Simulation summary

formula  space group  case  method  remark  log10 of the diffusion coefficient in m²/s at 100 °C  log10 of the diffusion coefficient in m²/s at 400 °C  log10 of the diffusion coefficient in m²/s at 800 °C  activation energy for diffusion from the Arrhenius slope at 400 °C [eV]  common logarithm of the diffusion frequency factor D₀ in m²/s at 400 °C
tetragonal CuAl₂  I4/mcm, No. 140  migration of the phosphorus interstitial, slowest diffusion direction, parallel to the (001) plane  RPBE + harmonic transition-state theory on rescaled r2SCAN geometries and vibrations  not checked against measurements; most of the impurity would be trapped at vacancies, so a measured diffusivity would be lower  -22.8  -15.2  -11.8  1.25  -5.9
cubic Ir  Fm3̄m, No. 225  migration of the hydrogen interstitial, over-barrier hopping only  r2SCAN+rVV10 + harmonic transition-state theory on rescaled r2SCAN geometries and vibrations  the same calculation in r2SCAN missed its lab check on activation energies  -12.8  -10.1  -8.9  0.44  -6.8
Rh  Fm-3m  O migration by the interstitial mechanism  RPBE + harmonic transition-state theory on rescaled r2SCAN geometries and vibrations  the same calculation in r2SCAN missed its lab check on diffusivities  -24.6  -16.4  -12.6  1.36  -6.2
tetragonal TiAl₃  I4/mmm, No. 139  migration of the carbon interstitial, slowest diffusion direction, almost isotropic  r2SCAN + harmonic transition-state theory  not checked against measurements  -36.0  -22.2  -15.9  2.29  -5.0
orthorhombic TiSi₂  Fddd, No. 70  migration of the sulfur interstitial, ∥ [100], direction of lowest diffusivity, a ≤ b ≤ c, S resting on Si site with the host atom pushed out  PBEsol + harmonic transition-state theory on rescaled r2SCAN geometries and vibrations  not checked against measurements; most of the impurity would be trapped at vacancies, so a measured diffusivity would be lower  -20.5  -14.4  -11.6  1.02  -6.8
W  Im-3m  C migration by the interstitial mechanism  RPBE + harmonic transition-state theory on rescaled r2SCAN geometries and vibrations  the same calculation in r2SCAN missed its lab check on diffusivities  -26.3  -17.5  -13.4  1.46  -6.6
Ru  P63/mmc  F migration by the interstitial mechanism, in the fastest direction, along [001]  PBEsol + harmonic transition-state theory on rescaled r2SCAN geometries and vibrations  not checked against measurements; most of the impurity would be trapped at vacancies, so a measured diffusivity would be lower; reaching this path from the most stable site may cost more  -13.1  -10.2  -8.9  0.47  -6.7